DFT results

- NdScSb (I4/mmm): r²SCAN width of the hyperbolic energy window 0.00 eV, CIELAB chroma 7, CIELAB lightness 67, a* value 2, color coordinate b* -6, smallest principal plasma frequency ħω_p 1.10 eV
- cubic V<sub>6</sub>FeGe (Pm-3): r²SCAN width of the hyperbolic energy window 0.00 eV, CIELAB chroma 2, CIELAB lightness 83.2, a* value -1, color coordinate b* 2, smallest principal plasma frequency ħω_p 2.61 eV
- hexagonal TiCrAs (P-62m): r²SCAN width of the hyperbolic energy window 0.00 eV, CIELAB chroma 2, CIELAB lightness 78.4, a* value 1, color coordinate b* 1, smallest principal plasma frequency ħω_p 1.64 eV
- Nd3InC (Pm-3m): r2SCAN+rVV10 width of the hyperbolic energy window 0.00 eV, CIELAB chroma 4, CIELAB lightness 75.8, a* value 0.00, color coordinate b* -4, smallest principal plasma frequency ħω_p 1.67 eV
- tetragonal ZrW<sub>7</sub> (P4/mmm): r²SCAN width of the hyperbolic energy window 0.00 eV, CIELAB chroma 3, CIELAB lightness 80, a* value 2, color coordinate b* 2, smallest principal plasma frequency ħω_p 6.14 eV
- rhombohedral Fe<sub>4</sub>AlSi<sub>3</sub> (R3): r²SCAN width of the hyperbolic energy window 0.00 eV, CIELAB chroma 2, CIELAB lightness 74, a* value -2, color coordinate b* 0.7, smallest principal plasma frequency ħω_p 2.40 eV
- tetragonal La<sub>4</sub>Bi<sub>2</sub>O (I4/mmm): r²SCAN width of the hyperbolic energy window 0.00 eV, CIELAB chroma 2, CIELAB lightness 66, a* value 1, color coordinate b* 2, smallest principal plasma frequency ħω_p 1.87 eV
- tetragonal Ca<sub>5</sub>Au<sub>3</sub> (I4/mcm): r2SCAN+rVV10 width of the hyperbolic energy window 0.00 eV, CIELAB chroma 4, CIELAB lightness 88, a* value -2, color coordinate b* 3, smallest principal plasma frequency ħω_p 2.91 eV
- tetragonal HfTiIr (I4mm): r²SCAN width of the hyperbolic energy window 0.00 eV, CIELAB chroma 5, CIELAB lightness 81.2, a* value -4, color coordinate b* 3, smallest principal plasma frequency ħω_p 3.75 eV
- Na2ZnIn3 (Cm): r²SCAN width of the hyperbolic energy window 0.00 eV, CIELAB chroma 7, CIELAB lightness 81.5, a* value 0.00, color coordinate b* -7, smallest principal plasma frequency ħω_p 3.95 eV
- tetragonal Li<sub>2</sub>CuSn<sub>2</sub> (I4<sub>1</sub>/amd): r2SCAN+rVV10 width of the hyperbolic energy window 0.00 eV, CIELAB chroma 13, CIELAB lightness 65, a* value 0.00, color coordinate b* -13, smallest principal plasma frequency ħω_p 4.78 eV
- hexagonal Ti<sub>3</sub>Al (trititanium aluminide) (P6<sub>3</sub>/mmc): r²SCAN width of the hyperbolic energy window 0.00 eV, CIELAB chroma 2, CIELAB lightness 79, a* value 1, color coordinate b* -1, smallest principal plasma frequency ħω_p 1.65 eV